First-principles data

tetragonal CaY2Pd2 (P4/mbm) by r2SCAN meta-GGA => electronic DOS at the Fermi energy 0.88 per eV per atom
hexagonal Ti6RuAs2 (P-62m) by r2SCAN meta-GGA => electronic DOS at the Fermi energy 0.88 per eV per atom
DySe (Fm-3m) by r2SCAN meta-GGA => electronic DOS at the Fermi energy 0.47 per eV per atom
tetragonal FeCoPd4 (P4/mmm) by r2SCAN meta-GGA => electronic DOS at the Fermi energy 0.61 per eV per atom